Computed values

With harmonic transition-state theory on RPBE//rev-vdW-DF2, we obtain for the reaction Ir(EtCp)(CO)2* → Ir(cyclo[C(CHCH3)CHCHCHCH])(CO)2* + H* on Ir(111) precovered with 1.9 (EtCp) per nm² (1.61 nm² cell) (remark: may be too fast, as any rise to the separated fragments isn't counted) a base-10 logarithm of the reaction probability per incident gas molecule at 300 °C, if not blocked by the layer of -11.5. With HSE06 on r2SCAN+rVV10 geometries, we obtain for o-HfO2 (Pca2₁, polar) with 3.12% of O sites vacant and uncompensated ((111) film at 0% biaxial strain, Hf32O62 cell, uniform polarization reversal through the tetragonal structure) a computed band gap (at the transition state) of 2.25 eV. With ωB97M-V/SMD//B3LYP-D4, we obtain for the intermediate in the aqueous cleavage of the Si-C bond of SiF3-CH3 (a cluster model of a low-k organosilicate) by water (1 further explicit water, in pure water, associative path; at this point: adduct) a bond order (Wiberg) of the new Si–O linkage of 0.33. Calculations on the complex formed by a substitutional gold atom and interstitial sodium in silicon (charge -1, spin 1/2, about C1 symmetry, nucleus: Si with 3 Si at 2.32 to 2.40 Å, 1 Au at 2.46 Å and 1 Na at 2.76 Å, 3.85 Å from the atom with the most spin) with PBEsol on HSE06 geometries yield a spin density integrated over the atom's Voronoi cell of 0.067 electrons. With HSE06 on r2SCAN geometries, we obtain for an O atom (bonded to 3 Ga; 3.68 Å from the defect) (the lower in coupling of 2 such) at an O vacancy holding two H (charge 0; as two H on metals; the missing O was bonded to 3 Ga; nearest metals Ga at 1.9 Å, Ga at 2.2 Å, Ga at 2.6 Å, Ga at 2.7 Å and Ga at 2.9 Å) in glassy Ga2O3 (remark: such values missed their lab check; a learned potential made the glass) a NQCC C_Q for ¹⁷O of 5.89 MHz. Calculations on W on In's site in InAl3As4 (P-43m) (an ordered alloy) with DFT-r2SCAN (remark: the spin is unsure) yield a number of unpaired electrons (q = +1) of 2 and a m_loc(W), q = +1, PAW-sphere projection of 1.65 μB. With ωB97M-V//ωB97X-D3(BJ), we obtain for the reactant complex of the gas-phase ligand exchange CuI + Al(N(CH3)2)3 → Cu(N(CH3)2) + Al(N(CH3)2)2I (singlet) (remark: not checked against measurements) an enthalpy relative to the separated reactants at 298 K of -149.5 kJ mol⁻¹. With DFT-r2SCAN, we obtain for a Zn atom (bonded to 4 O; 2.76 Å from the defect) at an O vacancy holding one H (charge +1; as H on metal; the missing O was bonded to 1 In and 3 Zn; nearest metals Zn at 1.7 Å, Zn at 2.0 Å, Zn at 2.3 Å, In at 2.8 Å and In at 3.1 Å) in amorphous In-Zn-O with In:Zn = 1:2 (remark: such values missed their lab check; a learned potential made the glass; includes a lasting rearrangement of the glass; the sign means little, as η is near 1) a QCC C_Q for Zn-67 of -12.8 MHz and an asymmetry parameter of the nuclear quadrupole interaction of 0.98. With r2SCAN-D4/SMD//B3LYP-D4, we obtain for the aqueous cleavage of the Si-O bond of Si(SiH3)3-OH (a cluster model of silicon) by OH⁻ (3 further explicit waters, etchant at 1 mol/L, associative path) (remark: this method missed its lab check) a reactant-complex free energy at 25 °C, referenced to the free reactants of -23.8 kJ mol⁻¹, a ΔG‡(TS1) vs. separated reactants (Si–O formation + H transfer, 25 °C) of 30.7 kJ mol⁻¹, a Gibbs free energy of the intermediate (adduct) relative to the separated reactants at 25 °C of 11.2 kJ mol⁻¹, a G(TS2) − G(separated reactants) for the Si–O bond-breaking step at 25 °C of 33.4 kJ mol⁻¹ and a relative Gibbs energy of the post-reaction complex (25 °C, separated reactants as zero) of -20.4 kJ mol⁻¹. Calculations on an O atom (bonded to 3 In and 1 Zn at 2.09 to 2.21 Å) in amorphous In-Zn-O with In:Zn = 1:1 (defect-free, quenched sample 7) with HSE06 on r2SCAN geometries (remark: such values missed their lab check; a learned potential made the glass) yield a NQCC C_Q for ¹⁷O of -3.05 MHz. Calculations on an O atom (bonded to C, and to Ga of the surface) of intact adsorbed Mo(CO)6 on clean GaN(10-10) slab (coverage 1.01 per nm²) with r2SCAN+rVV10 yield a d(O–C) of 1.27 angstrom, a bond length between adsorbate O and surface Ga of 2.05 angstrom and a vertical position with respect to the top non-H surface atom prior to adsorption of 1.4 angstrom. Calculations on the Co(iPr-dad)2/SiH3CH3 thermal ALD process for CoSi2 on CoSi2(110) with mixed Co/Si termination (doses: 10 Pa for 2 s then 100 Pa for 10 s, with 5 s purges, iPr-dad: 1,4-diisopropyl-1,4-diazabutadiene) with a mean-field microkinetic model on RPBE//rev-vdW-DF2 (worse than guessing on published processes) (remark: this model missed its lab check; the model has no sink for the precursor's carbon, so any that stays limits growth; no growth of CoSi2, with solid SiC favoured; that may be false, as this functional puts deposition too far uphill; not yet steady) yield a net Co atom uptake per ALD cycle at 100 °C of 0.00 atoms/nm² and a net Si atom uptake per ALD cycle at 100 °C of 0.0081 atoms/nm².